First-principles data

Task: estimate the r²SCAN result for Zn3Ag5La2 (Ibam).
Answer: nearest neighbours (Ag–Zn) 2.61 Å and nearest neighbours (La–Zn) 3.19 Å